Simulation summary

Within r²SCAN+rVV10//rev-vdW-DF2, surface-bound CH3C on the (111) facet of copper (supercell area of 0.9 nm²) is found to have an average formation energy per adsorbate at a coverage of 1.1 nm⁻², relative to gas-phase CH4 and H2 of 2.94 eV, an average formation energy per adsorbate at a coverage of 2.2 nm⁻², relative to gas-phase CH4 and H2 of 2.91 eV, an average formation energy per adsorbate at a coverage of 3.3 nm⁻², relative to gas-phase CH4 and H2 of 2.89 eV, an average formation energy per adsorbate at a coverage of 4.4 nm⁻², relative to gas-phase CH4 and H2 of 2.87 eV, an average formation energy per adsorbate at a coverage of 5.5 nm⁻², relative to gas-phase CH4 and H2 of 2.94 eV and an average formation energy per adsorbate at a coverage of 6.7 nm⁻², relative to gas-phase CH4 and H2 of 3.00 eV.
an adlayer of CH on Si-terminated TiSi(210) (axes b < c < a) (0.97 nm² cell) was studied in rev-vdW-DF2 (remark: not checked against measurements), where its average formation energy per adsorbate at a coverage of 1.0 nm⁻², relative to gas-phase CH4 and H2 equals 1.19 eV, its average formation energy per adsorbate at a coverage of 4.1 nm⁻², relative to gas-phase CH4 and H2 equals 1.25 eV, its average formation energy per adsorbate at a coverage of 6.2 nm⁻², relative to gas-phase CH4 and H2 equals 1.35 eV, its average formation energy per adsorbate at a coverage of 8.2 nm⁻², relative to gas-phase CH4 and H2 equals 1.43 eV, its average formation energy per adsorbate at a coverage of 10.3 nm⁻², relative to gas-phase CH4 and H2 equals 1.49 eV and its average formation energy per adsorbate at a coverage of 12.3 nm⁻², relative to gas-phase CH4 and H2 equals 1.60 eV.
an adlayer of CHC on Al-terminated Al3Ta(110) (1.4 nm² cell) was studied in r²SCAN+rVV10//rev-vdW-DF2 (remark: not checked against measurements; the surface itself rearranges; may be far too high, as forms that rebuild the surface were set aside), where its average formation energy per adsorbate at a coverage of 10.8 nm⁻², relative to gas-phase CH4 and H2 equals 3.97 eV.
Within rev-vdW-DF2, F-covered Ni(111) surface (atomic F adlayer) (supercell area of 0.85 nm²) (remark: not checked against measurements) is found to have a mean formation energy per adsorbate at 16.5 per nm², against F2(g) of -2.35 eV and a mean formation energy per adsorbate at 18.9 per nm², against F2(g) of -2.19 eV.
Within rev-vdW-DF2, Cl-covered W(110) surface (atomic Cl adlayer) (supercell area of 1.14 nm²) (remark: lies above a mixture of thinner and denser layers in rev-vdW-DF2) is found to have a mean formation energy per adsorbate at 11.4 per nm², against Cl2(g) of -2.23 eV.
PtSi(011) (Si termination, axes b < a < c) with a N(CH3)2 adlayer (supercell area of 1.58 nm²) was studied in optB88-vdW//rev-vdW-DF2 (remark: not checked against measurements; the surface itself rearranges), where its average formation energy per adsorbate at a coverage of 5.7 nm⁻², relative to gas-phase CH4, NH3 and H2 equals 0.82 eV.
Within optB88-vdW//rev-vdW-DF2, CH2CHCH2-covered Co/Si-terminated CoSi2(110) (supercell area of 1.21 nm²) (remark: not checked against measurements) is found to have an average formation energy per adsorbate at a coverage of 0.8 nm⁻², relative to gas-phase CH4 and H2 of 2.17 eV, an average formation energy per adsorbate at a coverage of 1.6 nm⁻², relative to gas-phase CH4 and H2 of 2.14 eV, an average formation energy per adsorbate at a coverage of 2.5 nm⁻², relative to gas-phase CH4 and H2 of 2.22 eV, an average formation energy per adsorbate at a coverage of 3.3 nm⁻², relative to gas-phase CH4 and H2 of 2.25 eV, an average formation energy per adsorbate at a coverage of 4.9 nm⁻², relative to gas-phase CH4 and H2 of 2.64 eV and an average formation energy per adsorbate at a coverage of 6.6 nm⁻², relative to gas-phase CH4 and H2 of 2.98 eV.
an adlayer of EtCp on Ru(0001) (1.59 nm² cell) was studied in RPBE//rev-vdW-DF2 (remark: not checked against measurements), where its average formation energy per adsorbate at a coverage of 0.6 nm⁻², relative to gas-phase CH4 and H2 equals 7.27 eV, its average formation energy per adsorbate at a coverage of 1.3 nm⁻², relative to gas-phase CH4 and H2 equals 7.32 eV, its average formation energy per adsorbate at a coverage of 1.9 nm⁻², relative to gas-phase CH4 and H2 equals 7.38 eV, its average formation energy per adsorbate at a coverage of 2.5 nm⁻², relative to gas-phase CH4 and H2 equals 7.50 eV, its average formation energy per adsorbate at a coverage of 3.1 nm⁻², relative to gas-phase CH4 and H2 equals 8.11 eV and its average formation energy per adsorbate at a coverage of 4.4 nm⁻², relative to gas-phase CH4 and H2 equals 8.86 eV.
Within r²SCAN+rVV10//rev-vdW-DF2, surface-bound SiH on the (111) facet of iridium (supercell area of 1.03 nm²) is found to have an average formation energy per adsorbate at a coverage of 1.0 nm⁻², relative to gas-phase SiH4 and H2 of -2.35 eV, an average formation energy per adsorbate at a coverage of 3.9 nm⁻², relative to gas-phase SiH4 and H2 of -2.27 eV, an average formation energy per adsorbate at a coverage of 5.8 nm⁻², relative to gas-phase SiH4 and H2 of -2.17 eV, an average formation energy per adsorbate at a coverage of 7.8 nm⁻², relative to gas-phase SiH4 and H2 of -2.09 eV, an average formation energy per adsorbate at a coverage of 9.7 nm⁻², relative to gas-phase SiH4 and H2 of -1.89 eV and an average formation energy per adsorbate at a coverage of 10.7 nm⁻², relative to gas-phase SiH4 and H2 of -1.76 eV.
an adlayer of Cp on Sc/Si-terminated ScSi(010) (axes c < a < b) (supercell area of 1.6 nm²) was studied in r²SCAN+rVV10//rev-vdW-DF2 (remark: not checked against measurements; a forced packing, past saturation), where its average formation energy per adsorbate at a coverage of 5.6 nm⁻², relative to gas-phase CH4 and H2 equals 6.01 eV.
surface-bound BH on the (111) facet of molybdenum (supercell area of 1.2 nm²) was studied in RPBE//rev-vdW-DF2, where its average formation energy per adsorbate at a coverage of 0.8 nm⁻², relative to gas-phase BH3 and H2 equals -1.50 eV, its average formation energy per adsorbate at a coverage of 5.8 nm⁻², relative to gas-phase BH3 and H2 equals -1.92 eV, its average formation energy per adsorbate at a coverage of 8.3 nm⁻², relative to gas-phase BH3 and H2 equals -1.88 eV, its average formation energy per adsorbate at a coverage of 11.6 nm⁻², relative to gas-phase BH3 and H2 equals -1.81 eV, its average formation energy per adsorbate at a coverage of 14.1 nm⁻², relative to gas-phase BH3 and H2 equals -1.65 eV and its average formation energy per adsorbate at a coverage of 17.5 nm⁻², relative to gas-phase BH3 and H2 equals -1.53 eV.
Within rev-vdW-DF2, N(CH3)2 on CsCl-type RuSi(110) with mixed Ru/Si termination (supercell area of 0.97 nm²) (remark: not checked against measurements; the surface itself rearranges) is found to have an average formation energy per adsorbate at a coverage of 6.2 nm⁻², relative to gas-phase CH4, NH3 and H2 of 2.14 eV.
Within RPBE//rev-vdW-DF2, an adlayer of Me-amd on Rh(111) (1.01 nm² cell, Me-amd: N,N'-dimethylacetamidinate) (remark: not checked against measurements; the surface itself rearranges; at best metastable in rev-vdW-DF2; a forced packing, past saturation) is found to have an average formation energy per adsorbate at a coverage of 5.0 nm⁻², relative to gas-phase CH4, NH3 and H2 of 7.86 eV.
Within rev-vdW-DF2, surface-bound NH on the (111) facet of platinum (supercell area of 1.29 nm²) (remark: the surface itself rearranges; at best metastable in rev-vdW-DF2; lies above a mixture of thinner and denser layers in rev-vdW-DF2) is found to have an average formation energy per adsorbate at a coverage of 12.4 nm⁻², relative to gas-phase NH3 and H2 of 1.44 eV.
SiH-covered Co/Si-terminated CoSi(100) (supercell area of 1.17 nm²) was studied in r²SCAN+rVV10//rev-vdW-DF2 (remark: not checked against measurements; the slab's lower magnetic state isn't used), where its average formation energy per adsorbate at a coverage of 0.9 nm⁻², relative to gas-phase SiH4 and H2 equals -0.50 eV, its average formation energy per adsorbate at a coverage of 2.6 nm⁻², relative to gas-phase SiH4 and H2 equals -0.79 eV, its average formation energy per adsorbate at a coverage of 5.1 nm⁻², relative to gas-phase SiH4 and H2 equals -0.79 eV, its average formation energy per adsorbate at a coverage of 7.7 nm⁻², relative to gas-phase SiH4 and H2 equals -0.77 eV, its average formation energy per adsorbate at a coverage of 10.2 nm⁻², relative to gas-phase SiH4 and H2 equals -0.71 eV and its average formation energy per adsorbate at a coverage of 12.8 nm⁻², relative to gas-phase SiH4 and H2 equals -0.52 eV.
Within r²SCAN+rVV10//rev-vdW-DF2, an adlayer of NH2 on Si-terminated MnP-type RhSi(011) (axes b < a < c) (1.58 nm² cell) (remark: not checked against measurements) is found to have an average formation energy per adsorbate at a coverage of 0.6 nm⁻², relative to gas-phase NH3 and H2 of -0.99 eV, an average formation energy per adsorbate at a coverage of 2.5 nm⁻², relative to gas-phase NH3 and H2 of -0.92 eV and an average formation energy per adsorbate at a coverage of 5.1 nm⁻², relative to gas-phase NH3 and H2 of -0.88 eV.